Calculated properties

compound & space group & functional & remark & ΔE$_{mix}$ vs. Fm-3m NaIn$_{2}$GaF$_{6}$ and Fm-3m NaK$_{2}$GaF$_{6}$ [meV atom⁻¹] \\
\hline
NaKInGaF6 & F-43m & optB88-vdW & doubtful: the cell and its end members may not have kept one structure & 1.090 \\